| compound | space group | system | method | remark | result |
|---|---|---|---|---|---|
| KSn | Cmcm | - | DFT (PBE) | - | electronic DOS in a window of about ±0.2 eV centered on the Fermi energy 0.468 states/eV per atom |
| ScSe | P63/mmc | - | DFT (PBEsol) | - | electronic DOS in a window of about ±0.2 eV centered on the Fermi energy 0.673 states/eV per atom; avg. Fermi velocity vF 3.726 10⁵ m/s; G_VRH 54.50 GPa; modulus of elasticity (Hill average) 136.2 GPa; elastic constant C11 138.7 GPa; elastic constant C12 47.28 GPa |
| MoH2 (molybdenum dihydride) | Fm-3m, no. 225 | - | DFT (PBEsol) | - | electronic DOS in a window of about ±0.2 eV centered on the Fermi energy 0.401 states/eV per atom; avg. Fermi velocity vF 5.848 10⁵ m/s; G_VRH 96.76 GPa; modulus of elasticity (Hill average) 254.1 GPa; ħω_p (directional average) 7.449 eV; directionally averaged resistivity–mean free path product 5.537 10⁻¹⁶ Ω m² |
| hcp Hf | P63/mmc | - | DFT-LDA | - | electronic DOS in a window of about ±0.2 eV centered on the Fermi energy 0.847 states/eV per atom; avg. Fermi velocity vF 3.369 10⁵ m/s |
| CsCl-type PdIn | - | - | DFT-LDA | - | electronic DOS in a window of about ±0.2 eV centered on the Fermi energy 0.336 states/eV per atom; avg. Fermi velocity vF 10.75 10⁵ m/s; G_VRH 34.40 GPa; modulus of elasticity (Hill average) 95.89 GPa; elastic constant C11 171.1 GPa; elastic constant C12 139.9 GPa |
| HfTaC | P3m1 | on the lattice of HfMoC | DFT (PBE) | - | electronic DOS in a window of about ±0.2 eV centered on the Fermi energy 0.831 states/eV per atom; avg. Fermi velocity vF 3.328 10⁵ m/s |
| KTiS2 | P-3m1, no. 164 | - | DFT (PBEsol) | - | electronic DOS in a window of about ±0.2 eV centered on the Fermi energy 0.656 states/eV per atom; avg. Fermi velocity vF 2.875 10⁵ m/s; G_VRH 37.71 GPa; modulus of elasticity (Hill average) 94.08 GPa; elastic constant C11 107.7 GPa; elastic constant C12 33.63 GPa |
| A15 V3Si | Pm-3n | - | optB88-vdW | - | electronic DOS in a window of about ±0.2 eV centered on the Fermi energy 1.550 states/eV per atom |
| CaCu5 | P6/mmm, no. 191 | at the lattice parameters of YCu5 | DFT-LDA | - | electronic DOS in a window of about ±0.2 eV centered on the Fermi energy 0.427 states/eV per atom |
| hexagonal tantalum diboride | - | - | DFT (PBEsol) | - | electronic DOS in a window of about ±0.2 eV centered on the Fermi energy 0.322 states/eV per atom; avg. Fermi velocity vF 8.922 10⁵ m/s; ħω_p (directional average) 9.186 eV; intraband plasma frequency ωp (E ∥ ab) 9.055 eV; bare c-axis plasma frequency ωp,c 9.443 eV; directionally averaged resistivity–mean free path product 5.720 10⁻¹⁶ Ω m² |
| MoAg | P4/nmm | on the lattice of ZrAg | r2SCAN meta-GGA | - | electronic DOS in a window of about ±0.2 eV centered on the Fermi energy 0.877 states/eV per atom; avg. Fermi velocity vF 3.898 10⁵ m/s; ħω_p (directional average) 4.800 eV; intraband plasma frequency ωp (E ∥ ab) 5.046 eV; bare c-axis plasma frequency ωp,c 4.264 eV; directionally averaged resistivity–mean free path product 10.74 10⁻¹⁶ Ω m² |
| Al2PN | P-4m2, no. 115 | - | DFT (PBE) | doubtful | electronic DOS in a window of about ±0.2 eV centered on the Fermi energy 0.083 states/eV per atom |
| alpha-elemental tin | Fd-3m, no. 227 | biaxially strained by +2.25% in the (110) plane, cell otherwise fixed | r2SCAN meta-GGA | - | electronic DOS in a window of about ±0.2 eV centered on the Fermi energy 0.050 states/eV per atom; total energy per atom referenced to zero strain 10.89 meV per atom; average of the two in-plane principal stresses (tension taken as positive) 2.073 GPa |
| rock-salt scandium monoarsenide | - | - | AM05 | - | electronic DOS in a window of about ±0.2 eV centered on the Fermi energy 0.139 states/eV per atom; G_VRH 56.40 GPa; modulus of elasticity (Hill average) 140.5 GPa; elastic constant C11 213.2 GPa; elastic constant C12 31.46 GPa; elastic constant C44 40.58 GPa |
| AlB2-type zirconium boride | - | - | DFT (PBEsol) | - | electronic DOS in a window of about ±0.2 eV centered on the Fermi energy 0.098 states/eV per atom; ħω_p (directional average) 4.459 eV; intraband plasma frequency ωp (E ∥ ab) 4.530 eV; bare c-axis plasma frequency ωp,c 4.312 eV; directionally averaged resistivity–mean free path product 22.76 10⁻¹⁶ Ω m²; product of resistivity and electron mean free path in the ab plane 22.04 10⁻¹⁶ Ω m² |
| CrB-type calcium monosilicide | - | - | DFT (PBE) | - | electronic DOS in a window of about ±0.2 eV centered on the Fermi energy 0.454 states/eV per atom |